According to r²SCAN+rVV10, the reaction Mo(C6H6)* + H2 → MoH(C6H6·H)* on amorphous Si3N4 with 4.3 NH2 and 4.3 NH per nm², carrying the product of Mo(C6H6)2 → Mo(C6H6)* + C6H6 (1.16 nm² cell) (remark: not checked against measurements; a lower path may exist; its edge-sharing tetrahedra may be unusually reactive; one patch of a glass that a learned potential made; the precursor's own reaction is doubtful; the slab has a lower form) has an energy of the transition state with respect to the separated reactants of 0.70 eV.